Simulation summary

| formula | space group | theory | remark | enthalpy of formation [eV/atom] |
|---|---|---|---|---|
| AgBiS | P1 | r2SCAN | - | -0.10 |
| Ti2NbMn3 | P4/mmm, No. 123 | SCAN | - | -0.12 |
| Y2TaNb3Ge4 | C222 | r2SCAN | - | -0.68 |
| RhNi | I41/amd | r2SCAN | - | 0.04 |
| Hf3Fe2Cu | P4/mmm, No. 123 | r2SCAN | - | -0.14 |
| Co5Mo3 | P4/mmm, No. 123 | MS-B86bl | not the ground state | 0.06 |
| Sr2ScTaO6 | P4/mmm, No. 123 | vdW-DF-C09 | doubtful: it includes the strain energy of another functional's geometry | -3.50 |
| C14H14F2N2OZn | P-1, No. 2 | r²SCAN+D3(BJ)-ATM | - | -0.32 |